Calculated properties

Compound  Case  Functional  Remark  Result
third intermediate in the aqueous cleavage of the Si-O bond of Si(OH)F2-OSiH3 (a cluster model of SiO2) by water (helped by NH4⁺)  3 further explicit waters, etchant at 1 mol/L, associative path; at this point: adduct  ωB97M-V/SMD//B3LYP-D4  -  Si-O WBO (bond to leaving group) 0.39; intrinsic atomic orbital partial charge on the central silicon atom 1.98 e; IAO charge q(O) of the leaving atom -0.87 e
TS2 (aqueous Si–O cleavage by HF₂⁻, Si(OH)F₂-OSiH₃ cluster model of SiO₂)  no further explicit waters, etchant at 1 mol/L, associative path; at this point: Si-O breaks and H transfer  ωB97M-V/SMD//B3LYP-D4  -  Si-O WBO (bond to leaving group) 0.22; intrinsic atomic orbital partial charge on the central silicon atom 2.06 e; IAO charge q(O) of the leaving atom -0.90 e
the first intermediate in the aqueous cleavage of the Si-O bond of Si(NH2)3-OSiH3 (a cluster model of silicon oxynitride) by water (helped by H3PO4)  3 further explicit waters, etchant at 1 mol/L, associative path; at this point: adduct  ωB97M-V/SMD//B3LYP-D4  -  Si-O WBO (bond to leaving group) 0.63; intrinsic atomic orbital partial charge on the central silicon atom 1.76 e; IAO charge q(O) of the leaving atom -1.00 e
third intermediate in the aqueous cleavage of the Si-O bond of SiF3-OSiH3 (a cluster model of SiO2) by water (helped by H3PO4)  3 further explicit waters, etchant at 1 mol/L, associative path; at this point: adduct  ωB97M-V/SMD//B3LYP-D4  -  Si-O WBO (bond to leaving group) 0.40; intrinsic atomic orbital partial charge on the central silicon atom 2.03 e; IAO charge q(O) of the leaving atom -0.86 e
fourth transition state in the aqueous cleavage of the Si-O bond of SiF3-OSi(CH3)3 (a cluster model of a silylated oxide or low-k film) by acid hydrolysis with H3O⁺  3 further explicit waters, etchant at 1 mol/L, associative path; at this point: Si-O breaks  ωB97M-V/SMD//B3LYP-D4  the vibrations don't confirm a saddle  Si-O WBO (bond to leaving group) 0.15; intrinsic atomic orbital partial charge on the central silicon atom 2.09 e; IAO charge q(O) of the leaving atom -0.84 e
reaction intermediate for Si–O bond cleavage by NH₂O⁻ in the SiO₂ cluster model Si(OH)₂F-OSi(OH)₃ in aqueous solution  3 further explicit waters, etchant at 1 mol/L, associative path; at this point: adduct  ωB97M-V/SMD//B3LYP-D4  -  Si-O WBO (bond to leaving group) 0.65; intrinsic atomic orbital partial charge on the central silicon atom 1.90 e; IAO charge q(O) of the leaving atom -1.03 e
intermediate in the aqueous cleavage of the Si-O bond of Si(OH)2-O in the ring Si(OH)2O(Si(OH)2O)3 (a cluster model of SiO2) by OH⁻  3 further explicit waters, etchant at 1 mol/L, associative path; at this point: adduct  ωB97M-V/SMD//B3LYP-D4  -  Si-O WBO (bond to leaving group) 0.64; intrinsic atomic orbital partial charge on the central silicon atom 1.87 e; IAO charge q(O) of the leaving atom -1.02 e
the first intermediate in the aqueous cleavage of the Si-O bond of Si(OH)2F-OSi(OH)3 (a cluster model of SiO2) by water (helped by H2SO4)  3 further explicit waters, etchant at 1 mol/L, its parts already together, associative path; at this point: adduct  ωB97M-V/SMD//B3LYP-D4  -  Si-O WBO (bond to leaving group) 0.67; intrinsic atomic orbital partial charge on the central silicon atom 1.94 e; IAO charge q(O) of the leaving atom -1.02 e
first transition state for Si–O bond cleavage in SiF₃-OSi(OH)₃ (SiO₂ cluster model) by HF in water  3 further explicit waters, etchant at 1 mol/L, associative path; at this point: Si-F forms and H transfer  ωB97M-V/SMD//B3LYP-D4  -  Si-O WBO (bond to leaving group) 0.76; intrinsic atomic orbital partial charge on the central silicon atom 2.10 e; IAO charge q(O) of the leaving atom -1.02 e; Wiberg index of the developing Si···F bond 0.18
the first intermediate in the aqueous cleavage of the Si-O bond of Si(OSiH3)2(CH3)-OSiH3 (a cluster model of a low-k organosilicate) by HF with HCl  3 further explicit waters, etchant at 1 mol/L, its parts already together, associative path; at this point: adduct  ωB97M-V/SMD//B3LYP-D4  -  Si-O WBO (bond to leaving group) 0.66; intrinsic atomic orbital partial charge on the central silicon atom 1.82 e; IAO charge q(O) of the leaving atom -0.98 e; WBI of the newly formed Si–F bond 0.52
the first transition state in the aqueous cleavage of the Si-O bond of Si(CH(CH3)2)(OH)2-OSiH3 (a cluster model of a low-k film or a silane's monolayer) by HF  3 further explicit waters, etchant at 1 mol/L, associative path; at this point: Si-F forms and H transfer  ωB97M-V/SMD//B3LYP-D4  -  Si-O WBO (bond to leaving group) 0.61; intrinsic atomic orbital partial charge on the central silicon atom 1.79 e; IAO charge q(O) of the leaving atom -1.04 e; Wiberg index of the developing Si···F bond 0.24
second transition state in the aqueous cleavage of the Si-O bond of Si(CH3)2-O in the ring Si(CH3)2O(SiH2O)2 (a cluster model of a low-k organosilicate) by HF  3 further explicit waters, etchant at 1 mol/L, associative path; at this point: Si-O breaks and 2 H transfers  ωB97M-V/SMD//B3LYP-D4  -  Si-O WBO (bond to leaving group) 0.39; intrinsic atomic orbital partial charge on the central silicon atom 1.68 e; IAO charge q(O) of the leaving atom -1.01 e